Computed values

CCSD(T)//ωB97X-D3(BJ) run on gas-phase dissociative ionization e⁻ + ReO2Me → Re(O)Me + O⁺ + 2 e⁻ (remark: not checked against measurements; some of this molecule's thresholds have a large triples correction) finished: 0 K thermochemical threshold energy = 20.40 eV
ωB97M-V//ωB97X-D3(BJ) run on the gas-phase dissociative electron attachment e⁻ + PCl → P⁻ + Cl (remark: not checked against measurements) finished: 0 K thermochemical threshold energy = 2.65 eV
r2SCAN-D4//ωB97X-D3(BJ) run on the gas-phase dissociative electron attachment e⁻ + LaCl2(NEtMe) → LaCl(NEtMe)⁻ + Cl (remark: not checked against measurements) finished: 0 K thermochemical threshold energy = 4.51 eV
PBE0-D3(BJ)//ωB97X-D3(BJ) run on the gas-phase dissociative ionization e⁻ + SiH(NMe2) → Si(NMe2) + H⁺ + 2 e⁻ (remark: not checked against measurements) finished: 0 K thermochemical threshold energy = 16.69 eV
r2SCAN-D4//ωB97X-D3(BJ) run on electron-impact dissociative attachment of SbH2F gas forming SbHF and H⁻ (remark: not checked against measurements) finished: 0 K thermochemical threshold energy = 1.99 eV
PBE0-D3(BJ)//ωB97X-D3(BJ) run on gas-phase dissociative ionization e⁻ + WO2(NEtMe)2 → WO(NEtMe)2 + O⁺ + 2 e⁻ (remark: not checked against measurements) finished: 0 K thermochemical threshold energy = 20.98 eV
PBE0-D3(BJ)//ωB97X-D3(BJ) run on dissociative ionization of gaseous MoSCl2 into MoSCl + Cl⁺ + 2 e⁻ by electron impact (remark: not checked against measurements) finished: 0 K thermochemical threshold energy = 17.08 eV
r2SCAN-D4//ωB97X-D3(BJ) run on gas-phase dissociative ionization e⁻ + MgH(OEt) → MgH + OEt⁺ (rearranged) + 2 e⁻ (remark: not checked against measurements) finished: 0 K thermochemical threshold energy = 10.29 eV
ωB97M-V//ωB97X-D3(BJ) run on S-loss channel forming WO⁻ in DEA to gaseous WOS (remark: not checked against measurements; a ground state's spin is unsure; spin-contaminated) finished: 0 K thermochemical threshold energy = 3.64 eV
ωB97M-V//ωB97X-D3(BJ) run on the gas-phase dissociative ionization e⁻ + MoMe(CO)3 → MoMe(CO)2 + CO⁺ + 2 e⁻ (remark: not checked against measurements) finished: 0 K thermochemical threshold energy = 15.76 eV
CCSD(T)//ωB97X-D3(BJ) run on Br-loss channel forming RhClBr⁻ in DEA to gaseous RhClBr2 (remark: not checked against measurements; a ground state's spin is unsure) finished: 0 K thermochemical threshold energy = -1.71 eV
CCSD(T)//ωB97X-D3(BJ) run on gas-phase reaction e + W(OH) → W⁺ + OH + 2e (remark: not checked against measurements; a ground state's spin is unsure) finished: 0 K thermochemical threshold energy = 12.12 eV